DFT results

r2SCAN+rVV10 gives a lone Pd ad-atom on Mo(110) a nearest-neighbour distance to Mo at the saddle point for the most facile hop of 2.50 Å, a hTS of the easiest hop (zero at the clean surface's outermost atom) of 2.02 Å, a Bader charge at the saddle point for the most favorable hop of -0.51 e and a Hirshfeld spin moment (absolute value) of the diffusing adatom at the top of the lowest hopping barrier of 0.00 Bohr magnetons.